DFT results

[DFT (r2SCAN)] Si (#227), pulled along [111] under a steady isostatic pressure of 4 GPa, otherwise free to deform, stress and strain zeroed after pressurization: transverse strain along [11̄0] at 1% tensile strain = -0.2 %, transverse strain along [11̄0] at 2.5% tensile strain = -0.5 %, transverse strain along [11̄0] at 5% tensile strain = -0.9 %, transverse strain along [11̄0] at 7.5% tensile strain = -1.3 %, transverse strain along [11̄0] at 10% tensile strain = -1.6 %, transverse strain along [11̄0] at 12.5% tensile strain = -1.8 %
[DFT (r2SCAN)] TiN (Fm-3m), in tension along [100], other stresses relaxed: lateral strain normal to both the tensile axis and [010] at 1% elongation = -0.2 %, lateral strain normal to both the tensile axis and [010] at 2.5% elongation = -0.4 %, lateral strain normal to both the tensile axis and [010] at 5% elongation = -0.8 %, lateral strain normal to both the tensile axis and [010] at 7.5% elongation = -1.1 %
[DFT (r2SCAN)] AlN (P63mc), ordered alloy with Ge on 1 of 8 Al sites, wurtzite structure, neutral Al7GeN8 cell of symmetry P3m1, in tension along [0001], other stresses relaxed (remark: run without spin, though a magnetic state lies lower at the highest stress): lateral strain normal to both the tensile axis and [21̄1̄0] at 13.8% elongation = -1.8 %, lateral strain normal to both the tensile axis and [21̄1̄0] at 14.4% elongation = -1.8 %, lateral strain normal to both the tensile axis and [21̄1̄0] at 14.7% elongation = -1.4 %
[DFT (r2SCAN)] BN (#216), tensile axis ∥ [100], all other σ_ij = 0 (remark: past the first instability in r2SCAN): transverse strain along [010] at 42.5% tensile strain = 1.3 %, transverse strain along [010] at 45% tensile strain = 1.7 %, transverse strain along [010] at 47.5% tensile strain = 2.1 %, transverse strain along [010] at 50% tensile strain = 2.6 %, transverse strain along [010] at 52.5% tensile strain = 3.1 %
[DFT (r2SCAN)] W (#229), uniaxial tension along [100] superimposed on a constant hydrostatic tensile stress of 2 GPa, other stress components relaxed, stress and strain relative to the hydrostatic state: transverse strain along [010] at 1% tensile strain = -0.3 %, transverse strain along [010] at 2.5% tensile strain = -0.6 %, transverse strain along [010] at 5% tensile strain = -1.3 %, transverse strain along [010] at 7.5% tensile strain = -2.0 %, transverse strain along [010] at 10% tensile strain = -2.7 %, transverse strain along [010] at 12.5% tensile strain = -3.5 %
[DFT (r2SCAN)] Si3N4 (P63/m), β-Si3N4-type structure, in compression along [2-1-10], other stresses relaxed (remark: the structure may change to another form before the highest stress): [0001] lateral strain at a longitudinal compressive strain of 25.5% = 8.6 %
[DFT (r2SCAN)] NiSi (#62), MnP structure with b < a < c, under uniaxial tensile stress in the [001] direction: transverse strain along [100] at 14% tensile strain = 1.2 %, transverse strain along [100] at 15% tensile strain = 0.6 %, transverse strain along [100] at 15.3% tensile strain = 0.3 %, transverse strain along [100] at 15.6% tensile strain = 0.1 %, transverse strain along [100] at 16.2% tensile strain = -0.8 %, transverse strain along [100] at 17.5% tensile strain = -6.7 %
[DFT (r2SCAN)] Rh (#225), compressed along the [100] axis, cell otherwise free to relax (remark: past the first instability in r2SCAN): strain perpendicular to both the compression axis and [010] at 12% axial shortening = 5.4 %, strain perpendicular to both the compression axis and [010] at 13% axial shortening = 6.1 %, strain perpendicular to both the compression axis and [010] at 14% axial shortening = 6.9 %
[DFT (r2SCAN)] NiAl (Pm-3m), in compression along [111], other stresses relaxed: [11̄0] lateral strain at a longitudinal compressive strain of 0.8% = 0.2 %, [11̄0] lateral strain at a longitudinal compressive strain of 2% = 0.4 %, [11̄0] lateral strain at a longitudinal compressive strain of 4% = 0.8 %, [11̄0] lateral strain at a longitudinal compressive strain of 6% = 1.2 %, [11̄0] lateral strain at a longitudinal compressive strain of 8% = 1.6 %, [11̄0] lateral strain at a longitudinal compressive strain of 10% = 2.0 %
[DFT (r2SCAN)] GaN (P63mc), wurtzite structure, under a constant hydrostatic tension of 2 GPa, in tension along [2-1-10], other stresses relaxed, stress and strain counted from the hydrostatic state: lateral strain normal to both the tensile axis and [0001] at 30% elongation = -13.0 %
[DFT (r2SCAN)] AuAl₂ (#225), CaF2-type, under uniaxial tensile stress along [110]: lateral strain normal to both the tensile axis and [001] at 1% elongation = -0.1 %, lateral strain normal to both the tensile axis and [001] at 2.5% elongation = -0.2 %, lateral strain normal to both the tensile axis and [001] at 5% elongation = -0.4 %, lateral strain normal to both the tensile axis and [001] at 7.5% elongation = -0.5 %, lateral strain normal to both the tensile axis and [001] at 10% elongation = -0.5 %, lateral strain normal to both the tensile axis and [001] at 12.5% elongation = -0.6 %
[DFT (r2SCAN)] TaN (P-6m2), WC-type structure, in compression along [10-10], other stresses relaxed: [1̄21̄0] lateral strain at a longitudinal compressive strain of 12% = 5.0 %, [1̄21̄0] lateral strain at a longitudinal compressive strain of 14% = 6.6 %, [1̄21̄0] lateral strain at a longitudinal compressive strain of 16% = 8.7 %, [1̄21̄0] lateral strain at a longitudinal compressive strain of 16.6% = 9.5 %, [1̄21̄0] lateral strain at a longitudinal compressive strain of 18% = 12.2 %, [1̄21̄0] lateral strain at a longitudinal compressive strain of 20% = 26.7 %